DFT results

Compound  Space group  Case  Method  Result
InBi  P4/nmm, tetragonal  indium-site germanium (GeIn), 6.25% Ge  LDA  density of states within about 0.4 eV of the Fermi level 0.349 states/eV per atom
CaMg2Sb2  -  (0001) surface slab, about 8 Å thick, with Cd for the outermost Mg  PBEsol  calculated smallest direct gap 0.644 eV
ZrTiN2  P4/mmm  (110) surface, 4.4 Å film  PBEsol  density of states within about 0.2 eV of the Fermi level 0.525 states/eV per atom
IrO2  P42/mnm, tetragonal  (100) surface, 4.5 Å film  PBE  work function 5.99 eV